Calculated properties

- gas-phase dissociative ionization e⁻ + Fe(dmbd) → Fe⁺ + dmbd + 2 e⁻, dmbd: 2,3-dimethylbutadiene: CCSD(T)//ωB97X-D3(BJ) (remark: not checked against measurements; a ground state's spin is unsure) thermochemical threshold energy at 0 K 8.78 eV
- amorphous mixed oxide of indium, gallium and zinc in the atomic proportions 2:3:1, nearest metal to an H on metal at an O vacancy holding one H (charge +1): HSE06 on r2SCAN geometries (remark: such values missed their lab check; a learned potential made the glass; some sites include a lasting rearrangement of the glass) size of the quadrupole coupling C_Q of ⁷¹Ga (mean over 20 sites where that is Ga) 19.5 MHz, size of the quadrupole coupling C_Q of ⁷¹Ga (lowest of 20 sites where that is Ga) 3.1 MHz, size of the quadrupole coupling C_Q of ⁷¹Ga (highest of 20 sites where that is Ga) 31.2 MHz, scatter (1σ) of the size of the quadrupole coupling C_Q of ⁷¹Ga (over 20 sites where that is Ga) 7.7 MHz, size of the quadrupole coupling C_Q of ⁷¹Ga (mean over the 13 sites where it's bonded to 3 O and 1 H) 17.1 MHz, size of the quadrupole coupling C_Q of ⁷¹Ga (mean over the 7 sites where it's bonded to 4 O and 1 H) 24.1 MHz
- TiN(111) where the next N layer is entirely O, one in three of which bears H, reaction O-H* + WF6 → O-WF5* + HF (first ligand exchange), slab model with a 0.93 nm² lateral cell: transition-state theory on r2SCAN+rVV10 (remark: this method missed its lab check on barriers; the products lie above the transition state) log10 of the rate of crossing the barrier in s⁻¹ (from the gas at 1 Torr, per free site, 300 °C) 4.2, log10 of the rate of crossing the barrier in s⁻¹ (from the gas at 1 Torr, per free site, 400 °C) 3.9, log10 of the rate constant of crossing the barrier in s⁻¹ (from the adsorbed state, 100 °C) 3.5, log10 of the rate constant of crossing the barrier in s⁻¹ (from the adsorbed state, 200 °C) 5.3, log10 of the rate constant of crossing the barrier in s⁻¹ (from the adsorbed state, 300 °C) 6.4, log10 of the rate constant of crossing the barrier in s⁻¹ (from the adsorbed state, 400 °C) 7.2
- reaction Ni(iPr-amd)2* → Ni(iPr-amd)* + iPr-amd* on Al/Ni-terminated NiAl(110) precovered with 1.8 CH3CH(CH2)CH3 per nm², 1.64 nm² cell, iPr-amd: N,N'-diisopropylacetamidinate: RPBE//rev-vdW-DF2 (remark: the barrier may be far too high, as the path may not begin at the reactant's lowest pose; the surface itself rearranges; the layer rearranges into a higher form than its reference, and a lower one may exist; the reactant is unbound in this method, so this means little) activation barrier from the adsorbed reactant 1.31 eV
- gaseous BCl2, name: boron dichloride: binary-encounter-Bethe (BEB) theory on G0W0 levels//ωB97X-D3(BJ) (remark: not checked against measurements) electron energy at the peak of the ionization cross section 68 eV
- amorphous In-Zn mixed oxide with a molar In-to-Zn ratio of 1:3, O atom (bonded to 2 In and 1 Zn; 3.26 Å from the defect) at an O vacancy holding one H (charge -1; as H on metal; the missing O was bonded to 3 In and 1 Zn; nearest metals Zn at 1.8 Å, In at 1.9 Å, Zn at 2.0 Å, In at 2.8 Å and In at 3.7 Å): LAK on r2SCAN geometries (remark: such values missed their lab check; a learned potential made the glass; it may ionize in a larger cell; metals trap two of the electrons, and in HSE06 such forms are almost never as stable as charge +1; includes a lasting rearrangement of the glass; the sign means little, as η is near 1) quadrupole coupling C_Q of ¹⁷O -2.44 MHz
- initially clean Au(111) after adsorption of 1.1 Cl atoms per nm², periodic surface cell, 0.87 nm² in area: r2SCAN+rVV10 mean Bader charge before the modification (surface Au bonded to 1 Cl of the added atoms) -0.04 e, mean Bader charge after the modification (surface Au bonded to 1 Cl of the added atoms) 0.08 e, mean length of the intact back bonds to Au before the modification (surface Au bonded to 1 Cl of the added atoms) 2.907 Å, mean length of the intact back bonds to Au after the modification (surface Au bonded to 1 Cl of the added atoms) 2.948 Å
- Ru at the coherent interface of Ir(111) with Ru(0001), 1 solute per 0.77 nm², 1:1 surface unit cell match, twist angle 0°, Ru strain 0.5% and 0.5%: r²SCAN (remark: this method missed its lab check; an idealized interface, with no sites tried inside the Ru; the conductor would break within itself first) Rice-Wang change in the work of separation per solute atom (negative if embrittling) (solute on the Ir fracture surface) -0.16 eV, change in the work of separation per area (solute on the Ir fracture surface) -0.03 J/m²
- GaP (F-43m) with Si on 1.56% of the P sites (3.9×10²⁰ cm⁻³), periodic array of neutral dopants, at the undoped r2SCAN lattice, no spin-orbit coupling: LAK on r2SCAN geometries (remark: the same calculation in HSE06 missed its lab check) theoretical change in the band gap on doping (between the host-like band edges) -0.104 eV
- the gas-phase oxidative addition Pt(PF3)3 + HI → PtHI(PF3)3: ωB97X-D3(BJ) transition-state entropy at 298 K and 1 bar (relative to the separated reactants, singlet path) -136.3 J/(mol K), zero-point contribution to the transition-state enthalpy (relative to the separated reactants, singlet path) 1.4 kJ/mol
- TS2 (aqueous Si–N cleavage by H₂F₃⁻, Si(CH₃)(OH)₂-NHSiH₃ cluster model of SiCN), 3 further explicit waters, etchant at 1 mol/L, associative path; at this point: Si-N breaks: ωB97M-V/SMD//B3LYP-D4 Si-N Wiberg bond order (bond to the leaving group) 0.20, intrinsic atomic orbital charge on the central Si 1.84 e, intrinsic atomic orbital charge on the leaving N -0.98 e
- beta-gallium(III) oxide (C2/m, no. 12), Li dopant on a Ga site complexed with a Si dopant on a Ga site, charge 0, at a 4-fold site of Ga, C1 symmetry, local vibrational mode: the 2nd highest of 3, mainly a stretch of O-Si: r²SCAN (remark: its lab check passed, but had no case like this) isotope shift of the harmonic wavenumber (³⁰Si in place of ²⁸Si at the defect's Si) -8.8 cm-1, isotope shift of the harmonic wavenumber (¹⁸O in place of ¹⁶O at an O 1.66 Å from the defect's Si) -15.0 cm-1
- the reaction HCHO* → HCO* + H* on Ru(0001) precovered with 5.9 Cl per nm², 1.02 nm² cell: rev-vdW-DF2 (remark: this method missed its lab check on clean surfaces' barriers; any barrier to entering the layer is left out) energy of the transition state relative to the gas-phase reactant -0.72 eV
- the aqueous conversion of [WF2(OH)2(H2O)2] (distorted octahedral, triplet) to [WOF2(H2O)3] (octahedral, singlet), balanced by liquid water: ωB97M-V/SMD//B3LYP-D4 with no outer waters (remark: not checked against measurements) standard Gibbs energy change at 25 °C 49.3 kJ/mol
- diamond cubic silicon, substitutional Ge dopant complexed with a substitutional Te dopant, charge +1, spin 1/2, about C3v symmetry, nucleus: Si with 4 Si at 2.35 to 2.36 Å, 8.17 Å from the atom with the most spin, mean of 6 alike: HSE (remark: probably depends on the cell's size; sensitive to the k-mesh; the isotropic part lacks core polarization) isotropic ²⁹Si hyperfine coupling a -16.5 MHz, axial ²⁹Si hyperfine coupling b (A∥ = a + 2b) -0.24 MHz
- a shorted capacitor of wurtzite Al0.67Sc0.33N (0001) between Mo(110) electrodes, 8 cation planes thick, ordered alloy with zigzag chains of the rarer cation, bcc Mo strained to fit the film, abrupt single-domain model, with Ta in place of the metal of the electrode's first plane at its top interface, polarized toward the top interface: r2SCAN+rVV10 (remark: the same calculation in HSE06 missed its lab check) electron barrier (interface that the polarization points away from) 1.06 eV, electron barrier (interface that the polarization points toward) 1.47 eV, hole barrier (interface that the polarization points away from) 2.29 eV, hole barrier (interface that the polarization points toward) 1.88 eV
- 3C-SiC (F-43m), Fe on Si's site, 3C polytype, charge 0, spin 2, about C3v symmetry, nucleus: Fe with 4 C at 1.97 to 1.99 Å, part of the defect and with the most spin: PBEsol on HSE06 geometries (remark: may be spin-contaminated) net spin on the atom (in its Voronoi cell) 2.977 electrons
- amorphous mixed oxide of indium, gallium and zinc in the atomic proportions 3:1:2, O atom (neighbours Zn at 1.92 Å (which has 4 O), In at 2.03 Å (5 O), In at 2.11 Å (6 O)), defect-free, melt-quenched sample 6, broadened by 1 eV, energy scale aligned to the experimental peak of ZnO: r2SCAN with half a core hole (remark: such values missed their lab check; a learned potential made the glass) onset of the O K-edge absorption (where the cross-section reaches 0.25 Mb) 531.34 eV, centroid of the O K-edge absorption (over 528 to 548 eV) 538.34 eV, peak energy of the O K-edge absorption (1st of 2 peaks) 533.3 eV, peak energy of the O K-edge absorption (2nd of 2 peaks) 537.5 eV
- reaction Si2H6* → 2 SiH3* on Si-terminated IrSi(011) (axes b < a < c) precovered with 2.5 CH2CHCH2 per nm², slab area 1.57 × 10⁻¹⁴ cm² per cell: r2SCAN+rVV10//rev-vdW-DF2 (remark: the same calculation in rev-vdW-DF2 missed its lab check on clean surfaces' barriers; it may split as it lands; the path may rise further; only an estimate, as no saddle converged) activation barrier from the adsorbed reactant 0.17 eV
- alpha-AlF₃ (011̄2), 6-fold coordinated site, reaction Al* + 3 F* + H2(g) → Al vacancy + AlHF2(g) + HF(g) at a top Al atom (originally bonded to 6 F), periodic surface cell, 1.92 nm² in area: ωB97M-V//r2SCAN+rVV10 (remark: r2SCAN+rVV10 missed its lab check on which materials etch) overall reaction energy per atom removed 7.03 eV
- Ag in place of one Si atom 5.4 Å below the Si-terminated C49-TiSi2(021) surface, axes a < c < b: r2SCAN+rVV10 on rescaled rev-vdW-DF2 geometries (remark: the same calculation in rev-vdW-DF2 missed its lab check on pure metals; the real surface would probably be partly covered by its own adatoms) substitution energy (Ag taken from solid Ag, Si returned to solid Si) 1.74 eV
- amorphous HfO₂ surface at a coverage of 6.7 F atoms per nm², surface Hf atom (bonded to 6 O, and to F of the adsorbate; 4.0 Å below the adsorbate-free surface's top heavy atom) beside reacted ClF3 (split into ClF2 (on Hf) and F (on Hf)), adsorbate coverage of 0.84 per nm²: r2SCAN+rVV10 (remark: one small patch, and a learned potential made the glass; the surface is metastable, as it has a lower form; other products may be lower) shortest bond length Hf-O 2.02 Å, longest bond length Hf-O 2.21 Å, bond length Hf-F (to the adsorbate) 2.54 Å
- one O atom on free-standing monolayer 1H-WSe₂ with a double Se vacancy spanning both faces at minimum separation: HSE06-D3(BJ) on r2SCAN+rVV10 geometries (remark: barely checked against measurements) binding energy (at its deepest site, against the free atom, positive if bound) 6.84 eV, energy relative to ½ O2 (at its deepest site) -4.16 eV, energy relative to an adatom on the pristine sheet (at its deepest site) -4.67 eV
- the aqueous oxidation of the Ge-Ge bond of GeH2(OH)-GeH3 (a cluster model of germanium) by H2SO5, 3 further explicit waters, etchant at 1 mol/L, its parts already together, multistep oxidation: ωB97M-V/SMD//B3LYP-D4 (remark: this method missed its lab check; probably too high, as this functional overestimates saddles with a long O-O bond) electronic energy of the third transition state relative to the separated reactants (2 Ge-O bonds form, Ge-Ge breaks, O-O breaks and H transfer) 71.4 kJ/mol
- rutile SnO2 (P42/mnm), Al on Sn's site next to Ta on Sn's site, charge +1, spin 1/2, about Cs symmetry, nucleus: Sn with 6 O at 2.01 to 2.21 Å, 2.21 Å from the atom with the most spin: HSE (remark: the isotropic part lacks core polarization) principal ¹¹⁹Sn hyperfine value (smallest in size) 87.7 MHz, principal ¹¹⁹Sn hyperfine value (middle in size) 90.4 MHz, principal ¹¹⁹Sn hyperfine value (largest in size) 103 MHz
- SiH4 adsorbed on Si-terminated NbSi2(10-12) precovered with 7.8 CH3O per nm², 1.53 nm² cell: rev-vdW-DF2 (remark: this method missed its lab check on clean surfaces; the surface itself rearranges; an adsorbed state may be short-lived; it may split as it lands; it binds differently on the clean surface) change in adsorption energy from the clean surface (positive if weaker) 0.67 eV
- ZrSSe/SnSe₂ heterobilayer (ZrSSe on top, Se-Zr-S from the bottom) with the top layer slid 7/12 of the long cell diagonal from AbC CbA stacking, commensurate cell strained to a common lattice, A/B/C lettering from the lowest plane up, upper case for anions, AbC AcB at a shift of 1/3: r2SCAN+rVV10 (remark: not checked against measurements) energy relative to AbC AcB stacking 0.17 meV per unit cell, interlayer spacing between the facing atomic planes 3.196 Å, electrostatic potential step (vacuum above minus below) 11.1 mV
- Zr-doped MgZnO₂ (Pmc2₁), 6.25% Zr_Zn, 1.3×10²¹ cm⁻³, ordered alloy, neutral dopants in a periodic supercell, undoped r2SCAN lattice parameters, without SOC: HSE06 on r2SCAN geometries (remark: not checked against measurements) theoretical mean energy of the impurity band in the gap (above the valence band edge) 3.55 eV, theoretical bottom of the impurity band in the gap (above the valence band edge) 3.15 eV, theoretical top of the impurity band in the gap (above the valence band edge) 3.64 eV, filling of the impurity band in the gap 100 %, share on Zr of the impurity band in the gap 3 %, share on Zr's neighbors of the impurity band in the gap 2 %
- bare Ge(100), with buckled dimers (p(2×2)), reaction Ti(NMe2)3* → Ti(NMe2)2* + NMe2* (further dissociation; following Ti(NMe2)4 → Ti(NMe2)3* + NMe2*; the grafted Ti is bonded to one Ge of the surface), slab model with a 1.28 nm² lateral cell: transition-state theory on r2SCAN+rVV10 (remark: not checked against measurements; the reference surface isn't in its lowest form) log10 of the rate constant of crossing the barrier in s⁻¹ (100 °C) -27.6, log10 of the rate constant of crossing the barrier in s⁻¹ (200 °C) -19.0, log10 of the rate constant of crossing the barrier in s⁻¹ (300 °C) -13.4, log10 of the rate constant of crossing the barrier in s⁻¹ (400 °C) -9.5
- Zn₂SnO₄ (P₄₁₂₂) with 25% of the Sn sites occupied by Mo (3.1×10²¹ cm⁻³), neutral dopants on a regular lattice, r2SCAN cell of the dopant-free crystal, SOC off: TASK on r2SCAN geometries (remark: not checked against measurements) theoretical mean energy of the second-lowest majority-spin impurity band in the gap (above the valence band edge) 2.79 eV, theoretical bottom of the second-lowest majority-spin impurity band in the gap (above the valence band edge) 2.60 eV, theoretical top of the second-lowest majority-spin impurity band in the gap (above the valence band edge) 2.98 eV, filling of the second-lowest majority-spin impurity band in the gap 0.0 %, share on Mo of the second-lowest majority-spin impurity band in the gap 76 %, share on Mo's neighbors of the second-lowest majority-spin impurity band in the gap 18 %
- a single Ir adatom at a B step (with a triangular microfacet), with Ni in every second site of its edge, of Ir(111): transition-state theory on r2SCAN+rVV10 with PBEsol's prefactor (remark: this method missed its lab check on barriers; the adatom is metastable, as it's lower once it enters or rearranges the surface; the slab's magnetism may be an artefact; the added element's arrangement is assumed; the prefactor is assumed, and may be tenfold off) rate per path of descending the step by exchange (25 °C) 7200 s⁻¹, rate per path of descending the step by exchange (100 °C) 380000 s⁻¹, rate per path of descending the step by exchange (250 °C) 3.5e+07 s⁻¹, rate per path of descending the step by exchange (400 °C) 4.2e+08 s⁻¹
- dimerized Si₀.₅Ge₀.₅(100) (2×1) with one Cl adsorbed on every dimer atom, one impact of a neutral 35 eV Ar atom, normal incidence, aimed 0.1 Å from the highest atom (Cl), path passing 0.10 Å from Cl 2.0 Å above the top and 0.75 Å from Ge at the top, slab at 0 K, depth below the host's highest atom (negative above): r2SCAN molecular dynamics (remark: one trajectory, not a mean) kinetic energy of the projectile (at 1 fs) 35.01 eV, kinetic energy of the projectile (at 6 fs) 34.93 eV, kinetic energy of the projectile (at 11 fs) 33.94 eV, kinetic energy of the projectile (at 16.2 fs) 27.34 eV, kinetic energy of the projectile (at 21.4 fs) 9.86 eV, kinetic energy of the projectile (at 25.9 fs) 1.00 eV